PET-OMAD-S (machine-learned potential) gives Sr3Se2Te (space group P-3m1) an enthalpy of formation of -2.0 eV atom⁻¹.
DFT (PBEsol) gives PdAuIn2 (space group Fm-3m) an enthalpy of formation of -0.3 eV atom⁻¹.
HSE06 hybrid DFT gives NbV5 (space group Cmmm) an enthalpy of formation of 0.0 eV atom⁻¹.
DFT (PBEsol) predicts that CaLaAu2As2 (space group P-3m1) has an enthalpy of formation of -0.9 eV atom⁻¹.
PET-OMAD-S (machine-learned potential) gives Ca5MgTe6 (space group P31m) (remark: doubtful) an enthalpy of formation of -1.4 eV atom⁻¹.
MS-PBEl predicts that Ag2CuIn (space group Imm2) (remark: doubtful: it includes the strain energy of another functional's geometry) has an enthalpy of formation of 0.0 eV atom⁻¹.
DFT (PBEsol) gives PbSnZn2Te4 (space group C2/m) an enthalpy of formation of -0.2 eV atom⁻¹.
DFT (PBEsol) gives Sc2As (space group P-62m) an enthalpy of formation of -1.0 eV atom⁻¹.